crystal & symmetry & system & functional & remark & result \\
\hline
Sc3Sb2Te & C2/m & Immm order & SCAN+rVV10 & - & density of states within about 0.4 eV of the Fermi level 0.433 states/eV per atom \\
WSBr$_{4}$ (tungsten thiotetrabromide) & P$\bar{1}$ & under an applied pressure of 0.5 GPa & r2SCAN+D3(BJ) & doubtful & electron effective mass 3.43 m_e \\
Sc2S3 & Fddd & - & r2SCAN & - & hole mass (harmonic mean over directions) 0.483 m_e \\
GaAlAsSb & P3m1 & - & LDA & - & elastic constant C44 28.64 GPa; Poisson's ratio (Hill average) 0.263; Vickers hardness (empirical estimate) 5.249 GPa; longitudinal speed of sound in a polycrystal 4.733 km/s; transverse speed of sound in a polycrystal 2.684 km/s; elastic Debye temperature 302.9 K \\